Computed values

| Compound | Symmetry | Method | E$_f$ [eV per atom] |
|---|---|---|---|
| triclinic C$_{10}$H$_{10}$Br$_2$CdN$_6$O$_2$ | P$\bar{1}$ | rVV10 | -0.3 |
| rhombohedral RhSnF$_6$ | R$\bar{3}$ | DFT (PBEsol) | -1.9 |